## one tantalum atom incorporated on the molybdenum sublattice of tetragonal MoSi₂ at 5.0 Å below the silicon-terminated (112) face
rev-vdW-DF2 results
height of Ta above the clean surface's top atoms: -5.03 Å
displacement of Ta from the lattice site: 0.01 Å
distance from Ta to the nearest Si: 2.59 Å
Bader charge of Ta: 0.72 e
largest displacement of a host atom: 0.04 Å